Calculated properties

[Fe(NH$_3$)(OH)(H$_2$O)$_4$]²⁺(aq), oct., spin mult. 6 by B3LYP-D4/C-PCM with no outer waters -> maximum harmonic vibrational wavenumber 3813 cm-1
CH$_3$OH* → CH$_3$O* + H* on Pt(111) by rev-vdW-DF2 -> breaking O-H bond distance at the TS 1.64 Å, absolute value of the transition-state imaginary frequency, frozen slab 409 cm-1, Bader charge on the adsorbate in the transition state (net) -0.13 e, ZPVE correction to the forward barrier height -0.18 eV